Calculated properties

An O atom (bonded to 1 In, 1 Ga and 2 Zn; 3.30 Å from the defect) at interstitial H (charge +1; as a hydroxyl; nearest metals In at 2.6 Å, Zn at 2.6 Å, In at 2.6 Å, In at 2.6 Å and In at 2.7 Å) in a-In–Ga–Zn–O with cation ratio In:Ga:Zn = 5:1:3 was studied in HSE06 on r2SCAN geometries (remark: such values missed their lab check; a learned potential made the glass; the sign means little, as η is near 1), where its ¹⁷O NMR quadrupolar coupling parameter C_Q equals 2.15 MHz.
The reaction O-H* + Hf(MeCp)2Me(OMe) → O-Hf(MeCp)2Me* + MeOH (Hf(MeCp)2Me(OMe) = methoxo(methyl)bis(methylcyclopentadienyl)hafnium) at a full inhibitor layer of bis(dimethylamino)dimethylsilane (bound by SiMe2(NMe2)2 + H* → SiC4H12N* + C2H7N; 2.1 per nm²), less one molecule per cell, on amorphous SiO2 surface with an OH density of 4.1 nm⁻² (1.45 nm² slab cell, gas phase at 10 Pa) was studied in transition-state theory on optB88-vdW//r2SCAN+rVV10 (remark: not checked against measurements; one patch of a glass that a learned potential made; the reference layer relaxed to a lower form; the slab has a lower form; with estimated vibrations), where its lg(r_net / s⁻¹) per site, competing pathways excluded, T = 150 °C equals 0.9, its lg(r_net / s⁻¹) per site, competing pathways excluded, T = 250 °C equals 0.0 and its lg(r_net / s⁻¹) per site, competing pathways excluded, T = 350 °C equals -0.6.
HCOOH(ads) → COOH(ads) + H(ads) on Mo(110) at an O precoverage of 10.7 nm⁻² (1.12 nm² of surface per periodic cell) was studied in r2SCAN+rVV10//rev-vdW-DF2 (remark: the same calculation in rev-vdW-DF2 missed its lab check on clean surfaces' barriers; the layer rearranges into a lower form than its reference; the layer has a lower arrangement that the search missed; the barrier may be far too high, as the path may not begin at the reactant's lowest pose; counts from the reactant's rearranged layer; the top may be too high, as its layer is in a higher form than the reactant's), where its activation barrier relative to the adsorbed reactant equals 0.74 eV and its transition-state energy relative to the separately adsorbed products equals 1.50 eV.
atomic H adsorbed on Al/Ni-terminated NiAl(110) precovered with 0.6 Ni(Cp) per nm² (1.64 nm² of surface per periodic cell) was studied in optB88-vdW//rev-vdW-DF2 (remark: the same calculation in rev-vdW-DF2 missed its lab check on clean surfaces), where its ΔEf (vs. H2(g)) equals -0.30 eV.
Within r2SCAN ΔSCF on r2SCAN+rVV10 geometries, a Cl atom (in Cl4Ta; bonded to Ta, and to Ru of the surface; one of 3 alike) of the adsorbed product of the step TaCl5 → TaCl4* + Cl* on pristine ruthenium (0001) substrate (coverage 0.99 × 10¹⁴ cm⁻²) (remark: its lab check passed, but had no case like this; the product may have lower forms) is found to have a Cl 2p3/2 BE (vs. EF, one-point calibration to experiment) of 198.83 eV.
Within transition-state theory on optB88-vdW//r2SCAN+rVV10, 1,2,4-triazole adsorbed on clean (111) surface of copper (0.88 nm² slab cell, gas phase at 10 Pa) (remark: not checked against measurements) is found to have a log₁₀ of the equilibrium fractional surface coverage of the undissociated molecule at 250 °C, reactions excluded of -5.3.
the gas-phase dissociative electron attachment e⁻ + TaCl4(SMe) → TaCl3(SMe) + Cl⁻ was studied in ωB97M-V//ωB97X-D3(BJ) (remark: not checked against measurements), where its thermodynamic threshold energy at 0 K equals -0.04 eV.
A Ga atom (bonded to 4 O; 2.82 Å from the defect) at an O vacancy holding one H (charge -1; as H on metal; the missing O was bonded to 1 In, 1 Ga and 2 Zn; nearest metals Ga at 1.7 Å, Zn at 2.0 Å, Zn at 2.4 Å, In at 3.1 Å and Ga at 3.2 Å) in amorphous InGaZnO4 was studied in DFT (r2SCAN) (remark: not checked against measurements; a learned potential made the glass; it may ionize in a larger cell; metals trap two of the electrons, and in HSE06 such forms are almost never as stable as charge +1; without the cell's charged background, about 0.2 eV higher per unit of positive charge; with the core hole its sign may differ), where its initial-state Ga 1s core-level binding energy shift relative to the Ga average in the defect-free film equals -0.01 eV and its initial-state ΔBE(Ga 1s) vs. the same atom without the defect equals -0.01 eV.
Within DFT-PBEsol, Mo on Rh's site at the 1/2⟨110⟩ 60° dislocation in Rh (Fm-3m) (Burgers vector 1/2⟨110⟩, line along ⟨110⟩, glide plane (111), one defect per 8.0 Å of line) is found to have a dNN(Mo) at the dislocation core of 2.6 Å, a Löwdin Q(Mo), core site of 0.28 e, a separation between the most favourable binding site and the centre of the dislocation core of 3.7 Å and a Voronoi excess volume of its most favourable core site before segregation of 3.4 %.
A substitutional N impurity at the O site (N_O) in monoclinic HfO2 (Wyckoff position 4e, coordinated by 3 Hf and 1 O at 2.19 Å on average, Δμi = 0 for all elements (elemental references)) was studied in hybrid DFT (HSE06) (remark: not checked against measurements), where its formation energy (EF = Eg/2) equals 4.91 eV, its stable charge state q at midgap EF equals -1 e, its defect formation energy of the +4 charge state for EF at the valence band edge equals -0.38 eV, its defect formation energy of the +3 charge state for EF at the valence band edge equals 0.80 eV, its defect formation energy of the +2 charge state for EF at the valence band edge equals 2.25 eV and its defect formation energy of the +1 charge state for EF at the valence band edge equals 3.85 eV.
The ligand transfer O* + Hacac → O-H* + acac*, which hands acac to a top Mo atom (originally bonded to 6 O) on unmodified α-MoO3(010) surface (simulation cell with a 1.29 nm² cross-section parallel to the surface) was studied in transition-state theory on r2SCAN+rVV10 (remark: not checked against measurements; the slab may be too thin), where its log10 of the surface reaction rate constant in s⁻¹ at 150 °C, from the adsorbed state equals 1.5, its log10 of the surface reaction rate constant in s⁻¹ at 250 °C, from the adsorbed state equals 3.6 and its log10 of the surface reaction rate constant in s⁻¹ at 350 °C, from the adsorbed state equals 5.1.
A C atom (bonded to 3 H and C; one of 4 alike) of gaseous bis(diethylamino)silane (SiH2(NEt2)2) (single molecule in vacuum) was studied in r2SCAN on r2SCAN+rVV10 geometries, where its net Bader charge of the carbon atom in the ground state equals 0.11 e, its Bader atomic charge q(C) in the core-hole final state, hole charge counted equals -1.06 e and its initial-state C 1s CLS range over like atoms (max − min) equals 0.06 eV.
O-vacancy defect near the interface of an amorphous HfO2 film on amorphous In3GaZn2O8 (2.9 Å into the amorphous In3GaZn2O8 from interface 1, total charge 0, reaction: the O vacancy + H2 → 2 H on its cations) was studied in r2SCAN+rVV10 + transition-state theory with a kT/h prefactor (remark: one path at one site in one model; the reactants have a lower arrangement; not checked against measurements), where its order of magnitude, log10(k/s⁻¹), of the forward rate with zero-point vibrational energy correction at 125 °C equals 0.4 and its order of magnitude, log10(k/s⁻¹), of the forward rate with zero-point vibrational energy correction at 400 °C equals 5.8.
Within DFT (LDA), rutile TiO2 ((001) film strained 50% of the way to the lattice of WO2, space group I-4) (remark: not checked against measurements) is found to have a strain energy E_strain relative to the zero-stress cell of 74.5 meV per formula unit, a mean in-plane stress σ∥ (tension positive) of 10.0 GPa and an externally imposed biaxial lattice strain (tension taken as positive) of 3.38 %.
missing O atom with N added, near the boundary of amorphous SiO2 on amorphous InGaZnO4 (a-InGaZnO4 side of interface 2, d = 1.2 Å) was studied in hybrid DFT (HSE06) (remark: one site in one model), where its total spin moment in charge state +3 equals 2 Bohr magnetons, its nearest-neighbor distance of the N atom, to O, charge state +3 equals 1.239 Å, its intrinsic atomic orbital charge, N atom, q = +3 equals -0.08 e and its Hirshfeld spin on the main spin-bearing atom, N, q = +3 equals 1.11 Bohr magnetons.
Within r2SCAN+rVV10, pyridine adsorbed on bare AlN(10-10) (molecularly adsorbed at 1.08 per nm²) is found to have a deformation energy of the surface of 0.24 eV, an adsorbate preparation energy of 0.05 eV, an interaction energy of adsorbate and substrate frozen in their adsorbed geometries of -2.26 eV and a nonlocal dispersion contribution to the adsorption energy of -0.28 eV.
H⁺ release from [Sr(NH3)(H2O)8]²⁺ yielding [Sr(NH3)(OH)(H2O)5]⁺ + 2 H2O in water was studied in ωB97M-V/SMD//B3LYP-D4 with no outer waters and a literature proton hydration energy (remark: this method missed its lab check; the method's mean absolute error on like measurements is 4.1 log units), where its pK_a at 25 °C equals 13.5 and its standard reaction free energy ΔG° at 25 °C equals 76.9 kJ/mol.
Within RPBE on r2SCAN geometries, Ru migration by the vacancy mechanism in TiTaN2 (I41/amd) (an ordered alloy, on N's site, paired with a vacancy of N) (remark: not checked against measurements) is found to have a solute–vacancy binding energy (positive = attractive) of 0.65 eV.
A substitutional Ir impurity at the Si site (Ir_Si) in beta-Si3N4 was studied in DD-RSH-CAM (remark: spin-orbit coupling matters here, and is left out; less sure for a partly filled d or f shell; a charge may not be stable; the carriers may be the host's own), where its ε(+2/+1) − Ev equals 0.23 eV and its Ec − ε(+2/+1) equals 6.65 eV.
Within r2SCAN on r2SCAN+rVV10 geometries, intact adsorbed MoO2Cl2 on bare CoSi2(111), ending in a Si-Co-Si trilayer (coverage 0.91 per nm²) (remark: partly dissociated, with a bond stretched by over 18%) is found to have a work function Φ of the adsorbate/substrate system of 5.77 eV.
Within HSE06 on r2SCAN geometries, heavily doped InGaZnO4 (R3m) in which 3.1×10²¹ zirconium atoms per cm³ replace 25% of the zinc atoms (ordered uncharged dopants in a crystal with separate gallium and zinc layers, r2SCAN-optimized lattice of the undoped material, spin-orbit effects ignored) (remark: not checked against measurements; the Fermi level is uncertain) is found to have an EF − E_CBM of 2.736 eV.
An interstitial Fe atom (Fe_i) in alpha-Ga2O3 (charge state +2, 4 unpaired electrons, free-carrier scattering neglected, defect concentration 1 × 10²⁰ cm⁻³) was studied in r2SCAN + T-matrix and Boltzmann transport (remark: this method missed its lab check on dopants that give free carriers; the defect's scattering is probably a little low; leaves out scattering by the defect's spin or reorientation), where its lattice thermal conductivity perpendicular to the c axis at 300 K equals 12.1 W/(m K) and its phonon thermal conductivity parallel to the c-axis at T = 300 K equals 13.1 W/(m K).
wurtzite AlN with B on 4.17% of the cation sites (stress-free, one quasi-random Al46B2N48 cell) was studied in DFT (LDA) (remark: the same calculation in r2SCAN+rVV10 missed its lab check), where its square of the thickness-mode electromechanical coupling factor kt equals 7.5 %.
the reaction Ta(N(CH3)2)2(NH3)* → Ta(N(CH3)2)2(NH2)* + H* on N-terminated ε-TaN(10-11) was studied in harmonic transition-state theory on r2SCAN+rVV10//rev-vdW-DF2 (remark: the same calculation in rev-vdW-DF2 missed its lab check on barriers), where its log₁₀ of the forward rate constant kf (s⁻¹) at 200 °C equals 6.9, its log₁₀ of the forward rate constant kf (s⁻¹) at 300 °C equals 7.9, its log₁₀ of the forward rate constant kf (s⁻¹) at 400 °C equals 8.6 and its lg(k_rev/s⁻¹) at 300 °C, site-normalised, unit coverages equals -4.6.